Computed values

Calculations on Cs2GaP3O10 (space group No. 14) with r²SCAN yield a m_h* (4° from c*) of 8.9 m_0, a hole eff. mass (4° from a) of 15 m_0 and a hole effective mass along b of 26 m_0.
With HSE, we obtain for C4H8N10O6 (space group No. 2) a theoretical electronic band gap of 3.24 eV.
Calculations on Hf2NbC3 (space group P-3m1) with r²SCAN yield a K_0 of 269 GPa.
Calculations on WCoPt6 (space group No. 12) with r²SCAN yield a N(E_F) with SOC of 0.67 per eV per atom and an E_coh with spin-orbit coupling of 5.58 eV/atom.
Calculations on GdPaRu2 (space group P4/mmm) with r²SCAN yield an unscreened plasma energy of the conduction electrons of 4.19 eV, a minimum unscreened plasma energy over polarizations of 3.66 eV, a first (lowest) plasmon energy of 12.92 eV, an opaque-surface solar absorptance α_sol of 42 %, a visible light transmittance of a 10 nm film of 20 % and a bandwidth of hyperbolic dispersion of 0.00 eV.
Calculations on HfMo4 (space group No. 12) with r²SCAN yield a theoretical electronic band gap of 0.00 eV.
Calculations on Rb2Tl2HgBr6 (space group No. 12) with r2SCAN+rVV10 yield a hole mass along an axis tilted 5° from [101] of 0.71 m_0, a hole effective mass along b of 0.93 m_0 and an effective hole mass m_h parallel to [10−1] of 3.0 m_0.
With r2SCAN+U, we obtain for CsNp2O7 (space group Pm) a mean atoms-in-molecules (AIM) charge on Cs of 0.91 e, a mean atoms-in-molecules (AIM) charge on Np of 2.93 e and a mean atoms-in-molecules (AIM) charge on O of -0.97 e.
Calculations on ThGeO4 (space group I41/amd) with r2SCAN + spin-orbit coupling yield a spin splitting ΔE_VB of 0.00 meV, a linear-in-k valence-band spin-splitting parameter of 0.00 eV Å, a conduction-band spin splitting of 0.00 meV and a conduction band spin splitting parameter α_c of 0.00 eV Å.
Calculations on Pb2CmSbO6 (space group No. 15) with r²SCAN yield a mean Pb Bader volume of 21.6 Å³, a ⟨V_Bader⟩(Cm) of 17.0 Å³, a mean Sb Bader volume of 9.0 Å³ and a mean O Bader volume of 13.5 Å³.
With r2SCAN+U, we obtain for Mn5V2O8(OH)4 (space group C2/m) an electron occupation of the 1s subshell per hydrogen atom of 0.3 and a hydrogen 1s band centre (filled states only, valence band top at zero) of -7.54 eV.
Calculations on TlTiSbO6 (space group No. 149) with HSE yield a theoretical electronic band gap of 2.98 eV.